With HSE06, we obtain for a same-side Se divacancy in free-standing single-layer 1T-HfSe2 (remark: a further charge may be stable) a most stable charge with Fermi level in mid gap of 2 e, a highest stable charge of 2 e and a lowest stable charge of 0.00 e. Calculations on F adatom on the Ru(0001) surface with an initial F areal density of 9.8 nm⁻² (1.02 nm² cell) with rev-vdW-DF2 (remark: this method missed its lab check on clean surfaces) yield an adsorption energy (negative if bound) of -3.74 eV and a change in adsorption energy from the clean surface (positive if weaker) of 0.54 eV. With HSE06 on r²SCAN geometries, we obtain for a Zn atom (bonded to 4 O at 1.88 to 2.11 Å) in amorphous InGaZnO4 with a low mass density of 5.53 g cm⁻³ (defect-free, quenched sample 5) (remark: such values missed their lab check; a learned potential made the glass) a quadrupole coupling C_Q of ⁶⁷Zn of -30.0 MHz. Calculations on a shorted capacitor of polar (Pca21) Hf0.5Zr0.5O2 (001) between Rh(110) electrodes (8 cation planes thick, ordered alloy, fcc Rh strained to fit the film, abrupt single-domain model, polarization counted from cubic fluorite) with PBEsol with a finer k-mesh on r²SCAN+rVV10 geometries (remark: the same calculation in HSE06 missed its lab check) yield an electron barrier (interface that the polarization points away from) of 2.05 eV, an electron barrier (interface that the polarization points toward) of 2.16 eV, a hole barrier (interface that the polarization points away from) of 1.98 eV and a hole barrier (interface that the polarization points toward) of 1.87 eV. With HSE06, we obtain for Co on Ga's site in β-Ga2O3 in C2/m (charge +1, spin 1/2, on the Ga site with 6 O at a mean 2.00 Å, about Cs symmetry, nucleus: Ga with 6 O at 1.92 to 2.13 Å, 3.09 Å from the atom with the most spin, mean of 2 alike) (remark: the isotropic part lacks core polarization) an isotropic ⁶⁹Ga hyperfine coupling a of 9.69 MHz and an axial ⁶⁹Ga hyperfine coupling b (A∥ = a + 2b) of 1.05 MHz. Calculations on the point defect Hf(Ba) in tetragonal barium titanium oxide with r²SCAN with HSE06 band edges (remark: the perfect host is probably unstable at 0 K; a further charge may be stable) yield a highest stable charge of 2 e and a lowest stable charge of 0.00 e. With r²SCAN+rVV10, we obtain for (Ca, Ta) co-doped layered hexagonal GaN with 4.17% Ca and 2.08% Ta on the cation sites, layers held flat (stress-free, one quasi-random Ga45Ca2TaN48 cell) (remark: not checked against measurements) an energy relative to the wurtzite phase of 425.3 meV per formula unit. With HISS, we obtain for the point defect K(i) in alpha-quartz silicon dioxide in P3_221, #154 (net spin 1 μB at charge 0 and 0 μB at charge -1, in a metastable form at charge 0) (remark: one charge is never the lowest (negative U); such barriers missed their lab check, and real ones can be far lower) a classical capture barrier from the configuration-coordinate curves (electron capture at charge 0) of 0.11 eV, a Marcus capture barrier (electron capture at charge 0) of 0.01 eV and a Marcus capture barrier (hole capture at charge -1) of 1.57 eV.